{"formula": "(101)-oriented alpha-cristobalite SiO2 with a silanol number of 4.9 OH/nm2 (all single silanols)", "case": "reaction O-BCl2* + H2O2 → O-BCl(OOH)* + HCl (co-reactant's ligand exchange; following O-H* + BCl3 → O-BCl2* + HCl; the grafted B is bonded to one O of the surface), 1.63 nm² supercell", "xc": "RPBE//r2SCAN+rVV10", "remark": "not checked against measurements", "adsorption energy E_ads of the reactant (negative = exothermic) [eV]": -0.14, "ΔE from infinitely separated reactants to infinitely separated products [eV]": -0.35, "reaction energy at the best site found, after byproduct desorption and relative to the separated reactants [eV]": -0.59, "ΔE_rxn from separated reactants to products still adsorbed on the surface [eV]": -0.48, "gaseous product desorption energy [eV]": 0.13}
{"formula": "unmodified (-111) face of monoclinic-phase ZrO2", "case": "ligand transfer O* + TiF4 → O-TiF3* + F*, which hands F to a top Zr atom (originally bonded to 6 O), 1.33 nm² surface cell", "xc": "r2SCAN+rVV10", "remark": "not checked against measurements", "E_ads before reaction (negative = bound) [eV]": -2.97, "reaction energy ΔEr from the isolated reactants to the product [eV]": -2.78}
{"formula": "bare Si(100), with buckled dimers (p(2×2))", "case": "reaction AlCl3 → AlCl2* + Cl* (dissociative adsorption), 1.18 nm² cell", "xc": "RPBE//r2SCAN+rVV10", "remark": "not checked against measurements", "adsorption energy E_ads of the reactant (negative = exothermic) [eV]": -1.37, "ΔE from reactants at infinite separation to product [eV]": -1.18, "reaction energy from infinitely separated reactants to the product, best site found [eV]": -1.37}
{"formula": "GaAs (111)A (clean, 2x2 reconstruction)", "case": "reaction PH3(g) → PH2* + H* (dissociative adsorption; PH2 goes to the Ga atom and H to the As atom) at two bonded surface atoms (bare Ga and bare As), 1.66 nm² surface cell", "xc": "r2SCAN+rVV10", "remark": "not checked against measurements", "E_ads before reaction (negative = bound) [eV]": -0.54, "overall reaction energy, from the separated reactants to the product [eV]": -0.32}
{"formula": "bare amorphous Al2O3 surface", "case": "ligand transfer O* + COCl2 → O-COCl* + Cl*, which hands Cl to a top Al atom (originally bonded to 3 O), 1.11 nm² surface cell", "xc": "RPBE//r2SCAN+rVV10", "remark": "not checked against measurements; one patch of a glass that a learned potential made", "E_ads before reaction (negative = bound) [eV]": -0.49, "minimum ΔE_rxn over the sites sampled (separated reactants → product) [eV]": -2.02}
{"formula": "(0001) surface of β-Si3N4 covered with NH2 (6.0 nm⁻²) and NH (6.0 nm⁻²)", "case": "reaction N-Ti(NH2)(NMe2)2* + NH3 → N-Ti(NH2)2(NMe2)* + HNMe2 (co-reactant's ligand exchange; following N-H* + Ti(NMe2)4 → N-Ti(NMe2)3* + HNMe2 and then N-Ti(NMe2)3* + NH3 → N-Ti(NH2)(NMe2)2* + HNMe2; the grafted Ti is bonded to one NH of the surface), 1.50 nm² supercell", "xc": "HSE06-D3(BJ)//r2SCAN+rVV10", "remark": "not checked against measurements", "adsorption energy E_ads of the reactant (negative = exothermic) [eV]": -0.34, "ΔE from infinitely separated reactants to infinitely separated products [eV]": 0.30, "reaction energy at the best site found, after byproduct desorption and relative to the separated reactants [eV]": 0.19, "ΔE_rxn from separated reactants to products still adsorbed on the surface [eV]": 0.36, "gaseous product desorption energy [eV]": -0.06}
{"formula": "otherwise Cl-terminated Ge(001)-(2×1)", "case": "reaction GeCl2(g) → GeCl2* (addition to dangling bonds; the Ge atom bridges the two sites) at the two atoms of one dimer (bare Ge and bare Ge), 2.56 nm² surface cell", "xc": "r2SCAN+rVV10", "remark": "not checked against measurements; one of the step's bonds has already formed", "E_ads before reaction (negative = bound) [eV]": -0.67}
{"formula": "H-saturated diamond(100)-(2×1) dimer rows, one H per dimer atom", "case": "etch step (*C)2(*CH)CH + Br(g) → (*C)2(*CH)C• + HBr(g) (Br• taking H), 1.01 nm² surface cell", "xc": "RPBE//r2SCAN+rVV10", "remark": "not checked against measurements; the gas has taken charge in one state, which semilocal DFT tends to put too low; without the halogen atom's spin-orbit coupling", "E_ads before reaction (negative = bound) [eV]": -0.52}